unsupported (011) nanosheet comprising 8 cationic layers of orthorhombic Pca21-ZrO2, polar axis along c, 3 O per surface replaced by 2 F each, per 38 Å² cell
functional: r²SCAN+rVV10
remark: not checked against measurements
mean nearest-neighbor cation–anion distance in cation layer 1 from the polarization's positive face: 2.073 Å
mean nearest-neighbor cation–anion distance in cation layer 2 from the polarization's positive face: 2.131 Å
mean nearest-neighbor cation–anion distance in cation layer 3 from the polarization's positive face: 2.126 Å
mean nearest-neighbor cation–anion distance in cation layer 4 from the polarization's positive face: 2.131 Å
mean nearest-neighbor cation–anion distance in cation layer 5 from the polarization's positive face: 2.136 Å
mean nearest-neighbor cation–anion distance in cation layer 6 from the polarization's positive face: 2.135 Å

isolated slab with 5 metal-atom layers built from bulk antipolar Pbca HfO2 in the (211) orientation, Miller indices referred to a 10.0 × 5.2 × 5.0 Å cell, under -1.5% biaxial strain, clean surfaces
functional: r²SCAN+rVV10
remark: not checked against measurements
⟨d_bond⟩ in cation layer 1 from the surface (both faces averaged): 2.101 Å
⟨d_bond⟩ in cation layer 2 from the surface (both faces averaged): 2.120 Å
⟨d_bond⟩ in cation layer 3 from the surface (both faces averaged): 2.120 Å